Computed values

Tetrakis(dimethylamido)hafnium adsorbed on a full inhibitor layer of octylphosphonic acid (bound by OctPO3H2 + OH* → PC8H18O3* + H2O; 4.1 per nm²), less one molecule per cell, on a-SiO2 with a surface OH coverage of 4.1 per nm² (1.45 nm² cell, gas at 10 Pa) was studied in transition-state theory on ωB97M-V//r²SCAN+rVV10 (remark: not checked against measurements; one patch of a glass that a learned potential made; the reference layer relaxed to a lower form; the slab has a lower form; with estimated vibrations), where its log10 of the equilibrium fractional coverage by the intact molecule, ignoring reactions (250 °C) equals -6.7. Within transition-state theory on r²SCAN+rVV10, the reaction [C4H9S]* + Ta(NMe2)5 → NMe2* + [C4H9S]Ta(NMe2)4 (Ta(NMe2)5 = pentakis(dimethylamido)tantalum) at a full inhibitor layer of butanethiol (bound by BuSH → C4H9S* + ½ H2; 6.1 per nm²), less one molecule per cell, on bare W(110) (1.48 nm² cell, gas at 10 Pa) (remark: not checked against measurements; an inhibitor lifts off the surface, over an unknown barrier; from a constrained structure, not a true saddle; the reference layer relaxed to a lower form; with estimated vibrations) is found to have a log10 of the prefactor of the reaction from the adsorbed state in s⁻¹ (250 °C) of 9.6 and a log10 of the rate constant of the reaction from the adsorbed state in s⁻¹ (250 °C) of -71.8. Within transition-state theory on rev-vdW-DF2//r²SCAN+rVV10, the reaction TiBr4 → TiBr3* + Br* at a full inhibitor layer of aniline (bound by aniline → C6H6N* + ½ H2; 4.5 per nm²), less one molecule per cell, on bare TiN(100) surface (1.78 nm² cell, gas at 10 Pa) (remark: not checked against measurements; from a constrained structure, not a true saddle; the top may be a constrained point on the way into the layer; with estimated vibrations) is found to have a log10 of the rate constant of the reaction from the adsorbed state in s⁻¹ (400 °C) of 8.3. Within optB88-vdW//r²SCAN+rVV10, the reaction O-[C3H9Si]* + GaMe3 → O-GaMe2* + [C3H9Si]Me (GaMe3 = trimethylgallium) at a full inhibitor layer of (dimethylamino)trimethylsilane (bound by SiMe3(NMe2) + H* → SiC3H9* + C2H7N; 2.5 per nm²), less one molecule per cell, on amorphous HfO2 with 6.7 OH per nm² (1.19 nm² cell) (remark: not checked against measurements; one patch of a glass that a learned potential made) is found to have a transition-state energy (relative to the separated reactants) of 1.25 eV, an activation barrier (from the adsorbed state) of 2.36 eV, a reaction energy (from the separated reactants to the adsorbed products) of -0.34 eV and a reaction energy (from the separated reactants to the separated products) of 0.25 eV.